Simulation summary

When a (001) slab of rock-salt tin antimonide (12.2 Å thin film) is calculated with GGA-PBEsol, the surface energy is 0.34 J/m².
When a (110) slab of Au₂CaCd (Fm3̄m, no. 225) (4.9 Å thin film) is calculated with PET-MAD-S 1.6 (machine-learned potential), the surface energy is 0.70 J/m².
We ran PET-MAD-S 1.6 (machine-learned potential) on a (100) slab of BaS₂ (barium disulfide) (Cmmm, no. 65) (10.8 Å thin film) and found that its surface energy is 0.95 J/m².
When a (010) slab of β-NNbO (7.5 Å thin film) is calculated with SevenNet-l3i5 (machine-learned potential), the surface energy is 2.07 J/m².
When a (110) slab of Ga₂LiRu (Fm3̄m, no. 225) (4.3 Å thin film) is calculated with GGA-PBE, the surface energy is 0.91 J/m².
When a (010) slab of TiSi (titanium monosilicide) (Cmmm, no. 65) (16.7 Å thin film) is calculated with GGA-PBE, the surface energy is 1.16 J/m².
When a (100) slab of HfO₂ (hafnia) (P4₂/nmc, no. 137) (3.5 Å thin film) is calculated with PET-OMat-S (machine-learned potential), the surface energy is 0.88 J/m².
We ran GGA-PBE on the (001) surface of rock-salt NaF (Fm-3m) (6.8 Å film) (remark: doubtful: it includes the strain energy of another functional's geometry) and found that its surface energy is 0.19 J/m².
When the (101) surface of defect stannite ZnIn2Se4 (I-42m) (5.1 Å film) is calculated with PBE+D3 (remark: doubtful: it includes the strain energy of another functional's geometry), the surface energy is 0.50 J/m².
We ran GGA-PBE on a (0001) slab of Au₃Sc (P6₃/mmc, no. 194) (12.0 Å thin film) and found that its surface energy is 1.03 J/m².
We ran GGA-PBEsol on a (112̄0) slab of ordered CdS₀.₄Se₀.₂Te₀.₄ (R3m, no. 160) (4.3 Å thin film) and found that its surface energy is 0.24 J/m².
When a (111) slab of cubic lead(II) fluoride (10.2 Å thin film) is calculated with GGA-PBE (remark: doubtful: it includes the strain energy of another functional's geometry), the surface energy is 0.17 J/m².
When a (112̄0) slab of delafossite copper indium oxide (R3̄m, no. 166) (8.4 Å thin film) is calculated with SevenNet-0 (machine-learned potential), the surface energy is 0.74 J/m².
When a (100) slab of titania(B) (C2/m, no. 12) (5.9 Å thin film) is calculated with MACE-MPA-0 (machine-learned potential), the surface energy is 0.34 J/m². In the lab, TiO2 (rutile, P42/mnm) shows a mean surface energy of 2.2 J/m² (anhydrous surface).
When a (101̄0) slab of zincite (zinc(II) oxide) (8.5 Å thin film) is calculated with GGA-PBEsol, the surface energy is 1.24 J/m².
We ran GGA-PBE on a (100) slab of In₂N₅Sc₂Y (C2/m, no. 12) (14.0 Å thin film) (remark: doubtful: it includes the strain energy of another functional's geometry) and found that its surface energy is 2.17 J/m².
We ran GGA-PBEsol on the (010) surface of WP2 (Cmc21) (5.6 Å film) and found that its surface energy is 1.66 J/m².
We ran PET-OMat-S (machine-learned potential) on a (112̄0) slab of Cd₂SeTe₂Zn (P3m1, no. 156) (4.4 Å thin film) and found that its surface energy is 0.17 J/m².
We ran DFT-LDA on a (001) slab of Si₆TaW₂ (Fmmm, no. 69) (6.9 Å thin film) (remark: doubtful: it includes the strain energy of another functional's geometry) and found that its surface energy is 2.62 J/m².
We ran revPBE on a (100) slab of MgGeO₃ (magnesium metagermanate) (C2/m, no. 12) (18.5 Å thin film) (remark: doubtful: it includes the strain energy of another functional's geometry) and found that its surface energy is 0.10 J/m².
We ran GGA-PBEsol on a (112̄0) slab of WC-type molybdenum monocarbide (7.2 Å thin film) and found that its surface energy is 3.75 J/m².
We ran WC on a (112̄0) slab of BiCu (P6₃/mmc, no. 194) (11.1 Å thin film) and found that its surface energy is 0.86 J/m².
We ran MACE-MPA-0 (machine-learned potential) on a (010) slab of ZnCl₂ (zinc dichloride) (Pna2₁, no. 33) (11.7 Å thin film) and found that its surface energy is 0.18 J/m².
We ran GGA-PBEsol on a (101̄0) slab of LiMgP (P6̄2m, no. 189) (5.7 Å thin film) (remark: doubtful: it includes the strain energy of another functional's geometry) and found that its surface energy is 1.15 J/m².
We ran GGA-PBEsol on a (101) slab of ZnGa₂S₄ (zinc thiogallate) (I4̄2m, no. 121) (13.9 Å thin film) and found that its surface energy is 0.62 J/m².
When the (11-20) surface of Ta2C (R-3m) (4.6 Å film) is calculated with SevenNet-0 (machine-learned potential), the surface energy is 2.82 J/m².
We ran DFT-LDA on a (001) slab of ordered Zr₀.₅Ti₀.₅O₂ (I4₁/a, no. 88) (7.8 Å thin film) and found that its surface energy is 1.44 J/m².
We ran MACE-MPA-0 (machine-learned potential) on the (110) surface of TiWCr2C2 (P4mm) (8.5 Å film) and found that its surface energy is 2.30 J/m².
We ran PET-MAD-S 1.6 (machine-learned potential) on a (110) slab of CNZr₂ (P4/mmm, no. 123) (9.2 Å thin film) and found that its surface energy is 1.61 J/m².
When a (100) slab of NiPdSi₂ (P2₁, no. 4) (9.0 Å thin film) is calculated with r²SCAN, the surface energy is 0.84 J/m².
We ran GGA-PBEsol on a (101) slab of PtS (platinum monosulfide) (P4₂/mmc, no. 131) (18.3 Å thin film) (remark: doubtful: it includes the strain energy of another functional's geometry) and found that its surface energy is 0.94 J/m².
When a (010) slab of AuCuSn₈ (C222, no. 21) (5.9 Å thin film) is calculated with PET-MAD-S 1.6 (machine-learned potential), the surface energy is 0.30 J/m².